DFT results

HfO2 (Pca21), Ti on Hf's site next to a vacancy of Hf / HSE06 (remark: Ti_Hf–v_Hf(-4) may not be converged; Ti_Hf–v_Hf can rearrange into a lower defect; v_Hf(-4) may not be converged; v_Hf can rearrange into a lower defect) / association energy for Fermi energy at mid-gap (positive = bound) 0.55 eV